First-principles data

When tetragonal Hf3PbBa2O9 (space group P4/mmm, #123) is calculated with SevenNet-0 (machine-learned potential), the volume per atom is 14.7 A^3/atom.

We ran DFT-PBEsol on trigonal ScLaO3 (space group P3m1, #156) and found that its E_form is -3.44 eV per atom.

When cubic TiAlCaLaO6 (space group F-43m, #216) is calculated with DFT-PBE, the calculated E_g^dir is 2.753 eV.

We ran LAK on orthorhombic Ni2PtFe (space group Pmma, #51) and found that its density of electronic states g(E) within roughly 0.2 eV on either side of the Fermi level is 0.479 states/eV per atom, its spin polarization around the Fermi energy is -54.68 % and its maximum local spin moment is 3.368 Bohr magnetons.

When tetragonal Zr2Au (space group I4/mmm, #139) is calculated with DFT (LDA), the density of electronic states g(E) within roughly 0.2 eV on either side of the Fermi level is 0.539 states/eV per atom and the average electron speed at the Fermi level is 4.365 10⁵ m/s.

We ran DFT (LDA) on rhombohedral AlGa4P2As3 (space group R3m, #160) (ε_biax = +0.5% in the (0001) plane) and found that its m_e* is 0.08 m_e.

We ran DFT-PBEsol on tetragonal CoSi (space group P4/mmm, #123) and found that its total magnetic moment per atom is 0.22 Bohr magnetons per atom.

We ran GFN1-xTB (tight binding) on rhombohedral Bi2Se3 and found that its Voigt–Reuss–Hill shear modulus is 17.03 GPa, its modulus of elasticity (Hill average) is 45.33 GPa, its single-crystal elastic constant C11 is 83.21 GPa, its single-crystal elastic constant C12 is 33.78 GPa, its single-crystal elastic constant C13 is 32.73 GPa and its single-crystal elastic constant C33 is 50.20 GPa. In the lab, Bi2Se3 (R-3m) shows a Young's modulus of 70 GPa (360 nm film on c-plane sapphire, nanoindentation).

When BaTi2O5 (space group C2/m) (-1.5% biaxial strain in the (001) plane) is calculated with SevenNet-0 (machine-learned potential), the strain-induced change in total energy is 3.986 meV atom⁻¹ and the avg. in-plane stress (+ = tension) is -3.246 GPa.

When hexagonal Tl (space group P6_3/mmc, #194) is calculated with PET-OMat-S (machine-learned potential), the lowest optical phonon frequency at Γ (imaginary shown as negative) is 25.60 cm^-1.

We ran rVV10 on rhombohedral Bi2Au2PNCl2 (space group R3m, #160) and found that its density of electronic states g(E) within roughly 0.2 eV on either side of the Fermi level is 0.333 states/eV per atom.

We ran DFT-PBEsol on Si2GeO6 (space group C2) (remark: doubtful) and found that its hole conductivity effective mass (directional harmonic mean) is 3.299 m_e.